Calculated properties

Compound, System, Method, Result
gaseous Nb(vinyl)F4, -, PBE0-D3(BJ), distance from the central Nb to the ligand C atom 2.119 angstrom; shortest Nb-F bond length (center to ligand) 1.841 angstrom; longest Nb–F distance from central atom to ligand 1.868 angstrom; intrinsic atomic orbital partial charge on the central niobium 2.02 e; q(Nb) of the central atom from Bader analysis 2.88 e
gaseous Nb(CF3)Cl4, -, PBE0-D3(BJ), distance from the central Nb to the ligand C atom 2.264 angstrom; shortest Nb-Cl bond length (center to ligand) 2.248 angstrom; longest Nb–Cl distance from central atom to ligand 2.283 angstrom; intrinsic atomic orbital partial charge on the central niobium 1.23 e; q(Nb) of the central atom from Bader analysis 2.34 e
gaseous NbEtCl4⁺, "doublet, cation of: tetrachloro(ethyl)niobium", ωB97X-D3(BJ), Nb–C interatomic distance (central atom to ligand) 2.735 angstrom; Nb–Cl interatomic distance (central atom to ligand) 2.211 angstrom; smallest C–Nb–Cl bond angle 79 °; maximum C-Nb-Cl angle 179 °; narrowest Cl–Nb–Cl angle 100 °; maximum Cl–Nb–Cl valence angle 117 °
insertion Nb(CH3)3Cl2(g) + SiH2(g) → Nb(SiH2CH3)(CH3)2Cl2(g), -, ωB97X-D3(BJ), product Nb-C distance for the bond that was broken 3.50 angstrom; Mayer bond index for the cleaved Nb-C bond in the product 0.03; length of the newly formed Nb–Si bond in the product 2.55 angstrom; Mayer bond order of the product's new niobium–silicon bond 0.95; length of the newly formed Si–C bond in the product 1.88 angstrom; Mayer bond order of the product's new silicon–carbon bond 1.11
gaseous Nb(iPr)Cl4, -, PBE0-D3(BJ), distance from the central Nb to the ligand C atom 2.159 angstrom; shortest Nb-Cl bond length (center to ligand) 2.264 angstrom; longest Nb–Cl distance from central atom to ligand 2.324 angstrom; intrinsic atomic orbital partial charge on the central niobium 1.30 e; q(Nb) of the central atom from Bader analysis 2.31 e
gaseous Nb(tBu)F4, -, PBE0-D3(BJ), distance from the central Nb to the ligand C atom 2.151 angstrom; shortest Nb-F bond length (center to ligand) 1.847 angstrom; longest Nb–F distance from central atom to ligand 1.873 angstrom; intrinsic atomic orbital partial charge on the central niobium 2.00 e; q(Nb) of the central atom from Bader analysis 2.83 e